FeZrSr2O6 (Fm-3m), -0.8% strain applied along the [110] axis by PBE -> density of states within about 0.2 eV of the Fermi level 0.362 states/eV per atom, spin polarisation near the Fermi level -99.98 %, largest spin moment on one atom 1.602 μB, energy relative to the unstrained cell 0.580 meV/atom, uniaxial stress, positive in tension -1.828 GPa
WNb2Ta2C5 (R-3m), ε_biax = +1% in the (0001) plane by PBEsol (remark: doubtful: the k-mesh, or the interpolation on it, may be too coarse) -> density of states within about 0.2 eV of the Fermi level 0.376 states/eV per atom
SnGaLu (Imma), pressure: 4.5 GPa by WC -> density of states within about 0.2 eV of the Fermi level 0.444 states/eV per atom
Ta2NbW3 (Cmmm), +1% biaxial strain in the (001) plane by PBEsol -> density of states within about 0.2 eV of the Fermi level 0.699 states/eV per atom, energy relative to the unstrained cell 3.557 meV/atom, mean in-plane stress, positive in tension 3.490 GPa
V2Ti2HfN5 (R3m), ε_biax = -0.8% in the (0001) plane by PBE -> density of states within about 0.2 eV of the Fermi level 0.565 states/eV per atom, energy relative to the unstrained cell 1.792 meV/atom, mean in-plane stress, positive in tension -3.926 GPa
C15 Mn2Zr by r2SCAN -> density of states within about 0.2 eV of the Fermi level 1.085 states/eV per atom, spin polarisation near the Fermi level 5.18 %, largest spin moment on one atom 1.945 μB
CaPtBi (P-6m2), at 2 GPa by PBEsol -> density of states within about 0.2 eV of the Fermi level 0.236 states/eV per atom, mean Fermi velocity 8.353 10⁵ m/s
Ti2TaW3 (P3m1), +1.6% biaxial strain in the (0001) plane, other dimensions held by PBEsol -> density of states within about 0.2 eV of the Fermi level 1.101 states/eV per atom, energy relative to the unstrained cell 11.81 meV/atom, mean in-plane stress, positive in tension 7.640 GPa